Simulation summary

Crystal & Case & Functional & Remark & d$_{min}$(Ga_molecule–H_inhibitor) [Å] & Precursor Ga height above the top non-hydrogen atom of the undisturbed layer [Å] & Bader net charge of the adsorbate [e] \\
\hline
clean TiN(100) & GaCl3 adsorbed on a full inhibitor layer of butanethiol (bound by BuSH → C4H9S* + ½ H2; 5.6 per nm²), 1.78 nm² cell & r2SCAN+rVV10 & the reference layer relaxed to a lower form & 2.23 & 2.6 & -0.03 \\